First-principles data

FeGaAl in I4mm by GGA-PBEsol (remark: doubtful) → c 8.325 Å
Y4HfRh5 in P4/mmm, #123 by HSE (remark: doubtful: it includes the strain energy of another functional's geometry) → enthalpy of formation -1.07 eV/atom
Y4C3 in I-43d by GW (G0W0@HSE06) → calculated energy band gap 1.10 eV
CaHF in P4_222, #93 by WC (remark: doubtful: it includes the strain energy of another functional's geometry) → energy difference ΔE with respect to the F-43m ordered configuration -8.292 meV atom⁻¹